DFT results

AgAlSnS4 in Imma by DFT-HSE06 => calculated smallest direct band-gap energy Eg,dir 1.48 eV